First-principles data

| formula | symmetry | system | functional | remark | result |
|---|---|---|---|---|---|
| S4TeZr | C2/m | two-dimensional structure, 5-layer slab | MS-B86bl | - | hole effective mass mh* harmonically averaged over directions 0.255 m_e |
| Fe2Nb4NiPtSn4 | I-4 | - | r2SCAN+rVV10 | - | hole effective mass mh* harmonically averaged over directions 1.094 m_e |
| As2AuCuK4 | C2/m | - | GGA-PBEsol | - | hole effective mass mh* harmonically averaged over directions 1.651 m_e; isotropic shear modulus μ (Hill approximation) 11.57 GPa; Hill-averaged Young's modulus 29.83 GPa; Poisson's ratio (Voigt–Reuss–Hill average) 0.289; aggregate compressional wave velocity VP 3.034 km s⁻¹; polycrystalline shear wave velocity 1.652 km s⁻¹ |
| Ag3NaS3SeZr | R3m | - | r2SCAN+rVV10 | - | hole effective mass mh* harmonically averaged over directions 0.712 m_e; excess enthalpy over a mechanical mixture of P-43m NaAg3ZrSe4 and P-43m NaAg3ZrS4 -1.733 meV/atom |
| As2Be2GeP2Si | P1 | - | r²SCAN | - | hole effective mass mh* harmonically averaged over directions 0.275 m_e; isotropic shear modulus μ (Hill approximation) 67.00 GPa; Hill-averaged Young's modulus 160.3 GPa; excess enthalpy over a mechanical mixture of I-4 Be2GeSiP4 and I-4 Be2GeSiAs4 3.804 meV/atom; Poisson's ratio (Voigt–Reuss–Hill average) 0.196; aggregate compressional wave velocity VP 6.851 km s⁻¹ |
| Ag2MgS4Ti | I-4 | - | r²SCAN | - | hole effective mass mh* harmonically averaged over directions 1.121 m_e; isotropic shear modulus μ (Hill approximation) 12.80 GPa; Hill-averaged Young's modulus 35.88 GPa; elastic stiffness coefficient c11 74.41 GPa; elastic stiffness coefficient c12 54.49 GPa; elastic stiffness coefficient c13 54.73 GPa |
| HfTiSnS6 | R3 | - | rVV10 | doubtful: the gap is so narrow that the bands may be inverted | hole effective mass mh* harmonically averaged over directions 0.757 m_e |
| BrRhTe | R3m | - | r2SCAN+rVV10 | - | hole effective mass mh* harmonically averaged over directions 1.554 m_e; isotropic shear modulus μ (Hill approximation) 17.23 GPa; Hill-averaged Young's modulus 44.22 GPa; elastic stiffness coefficient c11 95.63 GPa; elastic stiffness coefficient c12 37.06 GPa; elastic stiffness coefficient c13 14.38 GPa |
| Cu2HfS3 | P21/m | - | GGA-PBEsol | - | hole effective mass mh* harmonically averaged over directions 0.469 m_e; median optical transition energy E_med 3.506 eV |
| Cl2PRh | P3m1 | - | vdW-DF2 | doubtful | hole effective mass mh* harmonically averaged over directions 1.453 m_e |
| GeO8Si2Zn2 | C2/m | - | r²SCAN | doubtful | hole effective mass mh* harmonically averaged over directions 2.543 m_e |
| GePdS2Te | C2/m | - | vdW-DF-cx | - | hole effective mass mh* harmonically averaged over directions 0.569 m_e |
| TeSe3O8 | Pm | - | r2SCAN+D3(BJ) | - | hole effective mass mh* harmonically averaged over directions 1.837 m_e; median optical transition energy E_med 7.073 eV |
| Al3Cu3Se8Si | P-4 | - | GGA-PBEsol | - | hole effective mass mh* harmonically averaged over directions 0.528 m_e |
| Bi4O4Se3 | Amm2 | - | PBEsol+D3(BJ) | doubtful | hole effective mass mh* harmonically averaged over directions 0.411 m_e |
| Bi4CsKMg4Na2 | I4mm | - | r²SCAN | - | hole effective mass mh* harmonically averaged over directions 0.451 m_e; excess enthalpy over a mechanical mixture of P4mm KNaMg2Bi2 and P4mm CsNaMg2Bi2 10.63 meV/atom |
| ordered AlAs0.4Sb0.6 | Cm | - | MS2 | - | hole effective mass mh* harmonically averaged over directions 0.258 m_e |
| Ca4F5H3 | Pm | - | r²SCAN | doubtful | hole effective mass mh* harmonically averaged over directions 2.824 m_e |
| K3ZnH5 | I4/mcm | - | GGA-PBEsol | - | hole effective mass mh* harmonically averaged over directions 1.589 m_e |
| GaInO8V2 | P2 | - | r²SCAN | - | hole effective mass mh* harmonically averaged over directions 1.199 m_e; excess enthalpy over a mechanical mixture of P2/c InVO4 and P2/c GaVO4 15.60 meV/atom |
| Br3INa | P-1 | - | WC | - | hole effective mass mh* harmonically averaged over directions 1.473 m_e |
| HfZr3Pt4Al2Bi2 | C2 | - | r²SCAN | - | hole effective mass mh* harmonically averaged over directions 0.594 m_e; excess enthalpy over a mechanical mixture of I-42d Zr2Pt2AlBi and I-42d Hf2Pt2AlBi -0.206 meV/atom |
| GeI2 | P63mc | two-dimensional structure, 1-layer slab | DFT-LDA | - | hole effective mass mh* harmonically averaged over directions 0.712 m_e |
| LaO6ScSnSr | R3 | - | GGA-PBEsol | - | hole effective mass mh* harmonically averaged over directions 1.451 m_e |
| ordered Zr0.5Ti0.5S2 | P2/m | two-dimensional structure, 1-layer slab | r²SCAN | - | hole effective mass mh* harmonically averaged over directions 0.217 m_e |
| Ga2SeS | Imm2 | - | r²SCAN | - | hole effective mass mh* harmonically averaged over directions 0.409 m_e |
| AlInS3 | C2/m | - | rVV10 | - | hole effective mass mh* harmonically averaged over directions 1.587 m_e; isotropic shear modulus μ (Hill approximation) 14.90 GPa; Hill-averaged Young's modulus 38.65 GPa; Poisson's ratio (Voigt–Reuss–Hill average) 0.297 |
| Cl3CrF3La | Fmm2 | - | r²SCAN | doubtful | hole effective mass mh* harmonically averaged over directions 3.172 m_e |
| S2Si | P42/nmc | - | DFT-LDA | - | hole effective mass mh* harmonically averaged over directions 0.892 m_e |
| ordered Mg0.25Hg0.75S | P-43m | - | MVS | - | hole effective mass mh* harmonically averaged over directions 0.408 m_e |
| HfKLaO6Zr | Cm | - | GGA-PBEsol | - | hole effective mass mh* harmonically averaged over directions 2.067 m_e; highest phonon frequency at q = 0 for the cell used in the calculation 765.9 cm^-1 |
| F6HgPb2 | Immm | - | GGA-PBEsol | doubtful | hole effective mass mh* harmonically averaged over directions 2.604 m_e |